Calculated properties

tetragonal K2 Ni1 O2 [No. 139], (110) facet, 5.5 Å thick film | PET-OMat-S (machine-learned potential) | surface energy γ: 0.21 J m-2
orthorhombic Au2 Cu3 [No. 71], (001) facet, 14.6 Å thick film | HSE06 | work function: 4.76 eV
tetragonal As1 La1 Ru2 Si1 [No. 107], neutral Ru vacancy, 25-atom cell, chemical potentials of the pure elements | PET-OMAD-S (machine-learned potential) | E$_f$: 1.53 eV
trigonal In1 Sb1 Sn1 [No. 156], Zn incorporated on the In sublattice, 1/9 substitution | PET-MAD-S 1.6 (machine-learned potential) | energy of substitution: 0.57 eV